First-principles data

Calculations on the V_Se–V_Se complex in zinc-blende ZnSe (#216) (minimum-energy configuration at every charge state) with HSE06 (remark: energies and stresses disagree on it; not checked against measurements) yield a dε(+2/0)/dP, referenced to the VBM of -90 meV/GPa and a d[EC − ε(+2/0)]/dP of 162 meV/GPa.

With r2SCAN, we obtain for the Hf_Ge–V_Ge complex in α-quartz GeO2 (#152) (minimum-energy configuration at every charge state) (remark: depends on the cell's size; not checked against measurements) a dε(0/-1)/dP, referenced to the VBM of 115 meV/GPa and a d[EC − ε(0/-1)]/dP of -74 meV/GPa.

Calculations on the F_O–V_La complex in rhombohedral LaAlO3 (#167) (minimum-energy configuration at every charge state) with HSEsol (remark: rough, as the host's stress is far from linear; not checked against measurements) yield a dε(-1/-2)/dP, referenced to the VBM of 0 meV/GPa and a d[EC − ε(-1/-2)]/dP of -11 meV/GPa.